Calculated properties

crystal; symmetry; functional; ΔHf [eV per atom]
CaCuF₄; Pnc2; r²SCAN; -3.0
YAu₂Zn₃; C2/m; r²SCAN; -0.5
Dy3InN; Pm-3m; r²SCAN; -1.2
Zr₆Fe₂Al; Immm; r²SCAN; -0.1
Tl3ScSb2Te6; C2/m; r2SCAN+rVV10; -0.5
V₂CoIr₉; P4/mmm; r²SCAN; -0.3
CdMn₂SnO₆; R3; r2SCAN+U; -1.8
K₃CeBi₂Se₆; C2/m; r2SCAN+rVV10; -1.3
MnFeRh₄Ga₂; P4/mmm; r²SCAN; -0.6
Rb2NaReO4; I-4; r²SCAN; -1.8
LiGeBr₃; R3c; r2SCAN+rVV10; -1.0
Bi₂BrF₅; Immm; r²SCAN; -2.3
Cu₄(PO₄)₃; C2/c; r²SCAN; -1.6
Sc₅TaRu₆; Cmmm; r²SCAN; -0.6
Zr₆CON; P4₂nm; r²SCAN; -1.4
Ba4OI6; P63mc; r2SCAN+rVV10; -2.3
Ra2NiPoO6; R-3m; r2SCAN+U; -1.9
EuZnH4; Pnma; r²SCAN; -0.4
MgAu₂F₈; C2/m; r2SCAN+rVV10; -1.9
Sc₃Co₂Cd; P4/mmm; r²SCAN; -0.3
SrPdPt2Si2; P-3m1; r²SCAN; -0.9
Mg3Al5; P63/mmc; r²SCAN; 0.1
Ba2ZnGaN; P21/m; r2SCAN+rVV10; -0.5
AgAuCr₂Se₄; P6̄m2; r²SCAN; -0.6
Ni₁₃In₉; C2/m; r²SCAN; -0.1
Ca₂CuAu₇; P4̄m2; r²SCAN; -0.4
ordered Zr₀.₅Ti₀.₅PdSn; Pm; r²SCAN; -0.7
Nb₂Ru₅ZnB₂; P4/mbm; r²SCAN; -0.5
Sc₂Cu₃Al; P6₃/mmc; r²SCAN; -0.4
Fr2LiMoF6; Fm-3m; r2SCAN+U; -2.9
Ni₉In₂Ga; P4/mmm; r²SCAN; -0.1
ZrMn₄Si₂; P4₂/mnm; r²SCAN; -0.5